Simulation summary

Ca5(PO4)3F (P63/m)
functional: PET-MAD, Reuss's bound at 300 K, on a structure that the potential relaxed and DFT didn't
K_0: 87 GPa
expt.: bulk modulus = 94 GPa (fluorapatite, mineral, ultrasonic)

C15 ZrCr2
functional: r2SCAN+rVV10
K_0: 73 GPa
expt.: bulk modulus = 162 GPa (C15)